First-principles data

WC run on rock-salt zinc oxide, under biaxial strain of +1% in the (001) plane, other dimensions fixed (remark: doubtful: it includes the strain energy of another functional's geometry) finished: strain energy = 3.647 meV atom⁻¹
rigid-ion Morse (force field) run on BaSrTi2O6 (P4/mmm), -0.8% uniaxial strain along [001] finished: strain energy = 0.387 meV atom⁻¹, uniaxial stress (+ tensile, − compressive) = -1.238 GPa
PET-OMAD-S (machine-learned potential) run on TaSiC2 (P3m1), +1.5% shear strain between [11-20] and [1-100] finished: strain energy = 1.109 meV atom⁻¹, shear stress component = 1.885 GPa
PBEsol run on wurtzite mercury telluride, under biaxial strain of +1.5% in the (11-20) plane, other dimensions fixed finished: strain energy = 4.358 meV atom⁻¹, mean in-plane stress (negative in compression) = 1.266 GPa
r²SCAN run on Pb3Si5 (Pmm2), -1% biaxial strain in the (001) plane (remark: doubtful) finished: strain energy = 1.527 meV atom⁻¹
r²SCAN run on ScInNb2S4Se4, sheet, +2% biaxial strain in its plane finished: strain energy = 5.305 meV atom⁻¹, avg. in-plane σ_2D (tension > 0) = 1.147 N/m
PET-OMat-S (machine-learned potential) run on Pt2Ni2GeSi3 (Pm), +1.6% biaxial strain in the (100) plane, other dimensions held finished: strain energy = 6.964 meV atom⁻¹, mean in-plane stress (negative in compression) = 4.667 GPa
MACE-MPA-0 (machine-learned potential) run on CoPd (Cmmm), +2% uniaxial strain along [001] finished: strain energy = 1.711 meV atom⁻¹, uniaxial stress (+ tensile, − compressive) = 2.087 GPa
PBE run on ordered Ge0.25Si0.75 (P-4m2, No. 115), +1% (100) biaxial strain finished: strain energy = 2.445 meV atom⁻¹, mean in-plane stress (negative in compression) = 1.833 GPa
PET-OMat-S (machine-learned potential) run on HfZr3O8 (P-4m2), +2.25% biaxial strain in the (100) plane finished: strain energy = 8.492 meV atom⁻¹, mean in-plane stress (negative in compression) = 4.870 GPa
SevenNet-l3i5 (machine-learned potential) run on hexagonal cesium magnesium chloride (P6_3/mmc, No. 194), -1.2% (0001) biaxial strain finished: strain energy = 0.934 meV atom⁻¹, mean in-plane stress (negative in compression) = -0.430 GPa
PET-OMAD-S (machine-learned potential) run on InGa2N3 (Cmc2_1, No. 36), -1.5% [100] uniaxial strain finished: strain energy = 2.040 meV atom⁻¹, uniaxial stress (+ tensile, − compressive) = -3.433 GPa
WC run on Cd2ZnCl6, 2D form, biaxially strained in plane by +2.4% finished: strain energy = 6.571 meV atom⁻¹, avg. in-plane σ_2D (tension > 0) = 1.037 N/m
PET-MAD-S 1.6 (machine-learned potential) run on GeSi2 (C2/m), -1.5% biaxial strain in the (001) plane finished: strain energy = 4.883 meV atom⁻¹, mean in-plane stress (negative in compression) = -2.498 GPa
MACE-MPA-0 (machine-learned potential) run on Ta2NbC3 (Immm, No. 71), -2.4% [100] uniaxial strain finished: strain energy = 10.38 meV atom⁻¹, uniaxial stress (+ tensile, − compressive) = -12.40 GPa
PBEsol run on Ba2MnMoO6 (Fm-3m, No. 225), +4.5% (001) biaxial strain (remark: doubtful) finished: strain energy = 15.20 meV atom⁻¹
r²SCAN run on MgCd2S3 (P6_3mc, No. 186), +1% (10-10) biaxial strain finished: strain energy = 1.088 meV atom⁻¹, mean in-plane stress (negative in compression) = 0.820 GPa
PBE run on CsSn2Cl5 (I4/mcm, No. 140), -1% (001) biaxial strain finished: strain energy = 0.670 meV atom⁻¹, mean in-plane stress (negative in compression) = -0.251 GPa
MACE-MPA-0 (machine-learned potential) run on Ba2ZrSnO6 (P4/mmm, No. 123), -2.4% (001) biaxial strain finished: strain energy = 17.02 meV atom⁻¹, mean in-plane stress (negative in compression) = -7.955 GPa
MACE-MPA-0 (machine-learned potential) run on SnS2, sheet, +1% biaxial strain in its plane finished: strain energy = 2.328 meV atom⁻¹, avg. in-plane σ_2D (tension > 0) = 0.910 N/m
SevenNet-l3i5 (machine-learned potential) run on lithium bismuthate (LiBiO3) (R-3c, No. 167), -1% (0001) biaxial strain finished: strain energy = 1.419 meV atom⁻¹, mean in-plane stress (negative in compression) = -1.785 GPa
MACE-MPA-0 (machine-learned potential) run on sodium bifluoride (NaHF2) (R-3m, No. 166), -2.4% [0001] uniaxial strain finished: strain energy = 1.788 meV atom⁻¹, uniaxial stress (+ tensile, − compressive) = -1.799 GPa
PBE run on cubic perovskite barium stannate, -1.5% (111) biaxial strain finished: strain energy = 6.535 meV atom⁻¹, mean in-plane stress (negative in compression) = -4.585 GPa
non-SCC DFTB (tight binding) run on orthorhombic tridymite (SiO2) (C2221), -0.75% uniaxial strain along [100] finished: strain energy = 0.111 meV atom⁻¹, uniaxial stress (+ tensile, − compressive) = -0.335 GPa
rigid-ion Morse (force field) run on tetragonal strontium titanate, -1.5% [001] uniaxial strain (remark: doubtful) finished: strain energy = 1.561 meV atom⁻¹, uniaxial stress (+ tensile, − compressive) = -2.784 GPa
GFN1-xTB (tight binding) run on Al4PAs2Sb (Pmm2), -0.5% uniaxial strain along [001] finished: strain energy = 0.085 meV atom⁻¹, uniaxial stress (+ tensile, − compressive) = -0.248 GPa
PBEsol run on ordered GaAs0.8Sb0.2 (Cm, No. 8), +1.5% [010] uniaxial strain finished: strain energy = 1.674 meV atom⁻¹, uniaxial stress (+ tensile, − compressive) = 1.492 GPa
PET-OMat-S (machine-learned potential) run on Al2CTe (R3m, No. 160), +1.5% shear, axes [1-100] and [0001] finished: strain energy = 0.228 meV atom⁻¹, shear stress component = 0.266 GPa
SevenNet-l3i5 (machine-learned potential) run on Cs2CrCl4 (I4/mmm), -1% biaxial strain in the (001) plane finished: strain energy = 0.668 meV atom⁻¹, mean in-plane stress (negative in compression) = -0.330 GPa
PBEsol run on Al2NP (R3m, No. 160), +2% (11-20) biaxial strain finished: strain energy = 8.170 meV atom⁻¹, mean in-plane stress (negative in compression) = 4.383 GPa
GFN1-xTB (tight binding) run on hexagonal graphite (carbon), -2.4% (0001) biaxial strain finished: strain energy = 49.62 meV atom⁻¹, mean in-plane stress (negative in compression) = -40.80 GPa
PET-OMAD-S (machine-learned potential) run on ZnSnAsSb (R3m, No. 160), -2% [1-100] uniaxial strain finished: strain energy = 2.450 meV atom⁻¹, uniaxial stress (+ tensile, − compressive) = -1.407 GPa